r2SCAN predicts that BaLa3(BO3)4 in R32 has a g(EF) of 0.54 per eV per atom.
r2SCAN+rVV10 gives ZrAuTe2 in Amm2 a g(EF) of 0.31 per eV per atom.
r2SCAN gives AlIn2Ca8 in Immm a g(EF) of 0.36 per eV per atom.
r2SCAN predicts that Nb2TaSb in P4_2/mmc has a g(EF) of 0.33 per eV per atom.
r2SCAN gives In3Fe2Zr3 in P-62m a g(EF) of 0.40 per eV per atom.
r2SCAN predicts that β-Mn-type Al2Mo3C has a g(EF) of 0.61 per eV per atom.
r2SCAN predicts that Au2MnMg in P4/mmm has a g(EF) of 0.29 per eV per atom.
r2SCAN gives AgY5S4 in C2/m a g(EF) of 0.48 per eV per atom.